Calculated properties

adsorbed CH3N(C)CH2CH2N(C)CH2 on Al/Co-terminated CoAl(110) was studied in rev-vdW-DF2 (remark: this method missed its lab check), where its ΔE_f (vs. CH4(g), NH3(g), H2(g)) equals 6.13 eV.
AlH(CH3)2I adsorbed on Al-terminated γ-TiAl(110) was studied in r²SCAN+rVV10//rev-vdW-DF2 (remark: the same calculation in rev-vdW-DF2 missed its lab check; an adsorbate has partly split; some starts fell apart, so it may be short-lived; the slab's lower magnetic state isn't used), where its formation energy ΔE_f with respect to solid aluminum and gaseous CH4, HI and H2 equals -1.31 eV.